Compound & Case & Functional & Remark & Common logarithm of the fraction of sites occupied by the intact molecule at equilibrium at 250 °C, disregarding reactions \\
\hline
amorphous SiO$_2$ with 4.1×10¹⁴ OH/cm² & RuO4 adsorbed on a full inhibitor layer of (dimethylamino)trimethylsilane (bound by SiMe3(NMe2) + H* → SiC3H9* + C2H7N; 2.8 per nm²), 1.45 nm² cell, gas at 10 Pa & transition-state theory on r²SCAN+rVV10 & not checked against measurements; one patch of a glass that a learned potential made; the slab has a lower form; with estimated vibrations & -7.9 \\